First-principles data

crystal & symmetry & theory & remark & energy relative to the pyrite structure [meV/atom] \\
\hline
MnS$_2$ (manganese disulfide) & Pnnm, orthorhombic & DFT (LDA) & not the ground state; doubtful: it includes the strain energy of another functional's geometry & -95.42 \\